At the r2SCAN+rVV10 with HSE06 band edges level, the 2D heterostructure antimony triiodide/gallium selenide (remark: this method failed a lab check: barrier for holes) shows a VBO (GaSe relative to SbI<sub>3</sub>) of 0.108 eV. According to r2SCAN+rVV10 with HSE06 band edges, Fd-3m magnesium aluminate (110) contacted by Cmcm yttrium monosilicide (001) (remark: this method failed a lab check: a barrier's change between two metals on one substrate) has a barrier height Φ<sub>Bn</sub> of 2.37 eV and a barrier height Φ<sub>Bp</sub> of 4.90 eV. According to dielectric-dependent PBE0, amorphous Si0.7Sr0.3O1.7 on InAs (remark: a learned potential made the glass; this method failed its lab check) has a calculated gate dielectric bandgap of 7.923 eV. At the DFT-r2SCAN level, Ta2Si on AlGaN2(0001) shows an interfacial energy per unit area (γ<sub>int</sub>) of 1.68 J m⁻². At the r2SCAN with HSE06's opening level, amorphous SiO<sub>2</sub>/largely crystalline HfO<sub>2</sub> with a mixed oxide layer of 75% Ce and 25% Al (remark: a learned potential made the glass) shows a calculated electronic band gap of the slab model of 2.620 eV. At the r2SCAN with HSE06 band edges level, C<sub>49</sub>-TiSi<sub>2</sub> deposited on Ga<sub>2</sub>AsP(110) (remark: this method failed a lab check: a barrier's change between two contacts on one III–V crystal; this method failed a lab check: a barrier's change between two nitrides or other such compounds on Si or Ge) shows a barrier height Φ<sub>Bn</sub> of 1.03 eV and a barrier height Φ<sub>Bp</sub> of 0.77 eV. According to r2SCAN with HSE06 band edges, rhenium trioxide deposited on AlGaN<sub>2</sub>(0001) (remark: this method failed its lab check) has a barrier height Φ<sub>Bn</sub> of 1.22 eV and a barrier height Φ<sub>Bp</sub> of 2.96 eV. At the DFT-r2SCAN level, amorphous Y0.7Sc0.3O1.09N0.27 on Ge (remark: a learned potential made the glass; this method failed its lab check) shows a volumetric mass density of the gate dielectric of 4.616 g/cm³ and a relative permittivity of the insulating film at optical frequencies of 4.449. At the DFT-r2SCAN level, CrPt<sub>3</sub> deposited on β-Ga<sub>2</sub>O<sub>3</sub>(100) shows an interfacial energy per unit area (γ<sub>int</sub>) of 2.29 J m⁻². At the r2SCAN+rVV10 level, Fm-3m chromium nitride (100) grown on I4<sub>1</sub>/amd hafnium silicate (110) shows a work of separation per unit area of 1.32 J m⁻², a shortest interfacial contact distance of 1.89 Å and a potential step due to the interface dipole of -1.12 eV. At the DFT-r2SCAN level, nickel monoboride deposited on 6H-SiC(0001) shows an interfacial energy per unit area (γ<sub>int</sub>) of 1.45 J m⁻². According to DFT-HSE06, Ge on (110) Si with Be substitution for either Ge or Si at the interface (1.59×10¹⁴ per cm²) has an energy change on moving the impurity from bulk silicon to the interface of -1.21 eV, an energy change on moving the impurity from bulk germanium to the interface of 0.17 eV and an impurity energy in bulk germanium relative to bulk silicon of -1.38 eV. At the DFT-HSE06 level, P-4m2 InGaAs<sub>2</sub>(112) [zincblende (110)] with a F-43m beryllium telluride (110) overlayer (remark: not checked against measurements) shows a VBO (BeTe relative to InGaAs<sub>2</sub>) of -0.36 eV and a CBO (BeTe relative to InGaAs<sub>2</sub>) of 1.43 eV. At the r2SCAN+rVV10 with HSE06 band edges level, C2/m alumina(100) contacted by P4/nmm HfSiS(001) (remark: this method failed a lab check: a barrier's change between two metals on one substrate) shows a barrier height Φ<sub>Bn</sub> of 3.57 eV and a barrier height Φ<sub>Bp</sub> of 3.06 eV. According to r2SCAN+rVV10 with HSE06 band edges, Cmcm La3TaO7(100) on Cmc21 SrBi2Ta2O9(100) has a VBO (La<sub>3</sub>TaO<sub>7</sub> relative to SrBi<sub>2</sub>Ta<sub>2</sub>O<sub>9</sub>) of 1.12 eV and a CBO (La<sub>3</sub>TaO<sub>7</sub> relative to SrBi<sub>2</sub>Ta<sub>2</sub>O<sub>9</sub>) of 2.31 eV. According to r2SCAN+rVV10 with HSE06 band edges, P-4m2 Si<sub>3</sub>Ge(110) [diamond structure (100)] with a Pa-3 iron disulfide (100) overlayer has a VBO (FeS<sub>2</sub> relative to Si<sub>3</sub>Ge) of -1.18 eV and a CBO (FeS<sub>2</sub> relative to Si<sub>3</sub>Ge) of 0.23 eV.